{"formula": "SrLaTeSe", "sg": "R3m, rhombohedral", "case": "(112̄0) surface plane, film thickness 8.8 Å", "xc": "r2SCAN+rVV10", "E_vac − EF [eV]": 2.53}